TM gives vanadium replacing Ta (site 1 of 3) in monoclinic Ta6MoC7 (C2/m) (sublattice concentration 1/18) (remark: doubtful: it includes the strain energy of another functional's geometry) a substitution energy of 0.50 eV.
PBEsol predicts that a (11-20)-oriented film of NbPtCu (~9 Å thick, outermost Cu replaced by Ni) has a mean distance to the nearest neighbour of 2.555 Å, a height between the outermost atoms of 6.523 Å and a distance from a replaced site to the nearest atom of the rest of the film of 2.538 Å.
PBEsol gives the tetragonal TiAu2 (1 0 1) surface (I4/mmm) (film thickness 12.7 Å) a surface energy of 2.14 J/m².
r²SCAN predicts that tetragonal Ba2IrCuO6 (I4/m) (remark: not the ground state) has a lattice constant a of 5.555 Å and a lattice constant c of 8.613 Å.